{"formula": "Co2Sr2CP2", "sg": "C2/m", "xc": "r2SCAN meta-GGA", "elastic stiffness constant C11 [GPa]": 189, "elastic stiffness constant C12 [GPa]": 21.5, "elastic stiffness constant C13 [GPa]": 40.9, "elastic stiffness constant C22 [GPa]": 168, "elastic stiffness constant C23 [GPa]": 52.2, "elastic stiffness constant C33 [GPa]": 119}